Computed values

Crystal	Space group	Method	G-modulus [GPa]	Young's modulus E [GPa]	experimental value
MgCuAs	Pnma, #62	r²SCAN+rVV10	42	110	-
Zr3AlC2	P-3m1	r²SCAN+rVV10	106	257	-
Fe4Ni3	P-1, #2	r²SCAN+rVV10	65	175	-
KYHgSe3	Cmcm	r²SCAN+rVV10	16	41	-
Gd7CoSc8O16	R-3m, #166	DFT (r2SCAN)	51	133	-
Fe3Co5	P4/mmm	DFT (r2SCAN)	116	292	-
MnNi2	P4/mmm	DFT (r2SCAN)	97	246	-
SrTa2O6	Pbam	DFT (r2SCAN)	65	168	-
TiTaN	P-3m1, #164	DFT (r2SCAN)	119	306	-
MgO	Fm-3m, #225	DFT (r2SCAN)	135	319	shear modulus = 131 GPa (periclase, 298 K, isotropic aggregate (VRH)), Young's modulus = 332 GPa (Kodak Irtran 5)
Y3U2O10	C2/m	r²SCAN+U	77	205	-
K3Mg2Cl7	I4/mmm, #139	r²SCAN+rVV10	15	39	-